{"compound": "yttrium scandium gallium nitride YScGaN3", "space_group": "P3m1", "system": "+1.5% biaxial (0001) strain at constant perpendicular cell length", "method": "PET-OMat-S+D3(BJ) (machine-learned potential)", "E_strain [meV/atom]": 7.535, "half-trace of the in-plane stress tensor (compression negative) [GPa]": 6.610}
{"compound": "Al2NP", "space_group": "P3m1", "method": "r²SCAN", "formation energy from the elements [eV/atom]": -0.84}
{"compound": "nickel silicide NiSi", "space_group": "Pmmn", "method": "RPBE", "DOS near E_F (about ±0.2 eV) [states/eV per atom]": 0.289, "average Fermi velocity [10⁵ m/s]": 5.582}
{"compound": "GeSi3O8", "space_group": "Pmmm", "system": "+1.6% biaxial strain parallel to (001)", "method": "GLLB-SC", "m_e* [mₑ]": 0.44}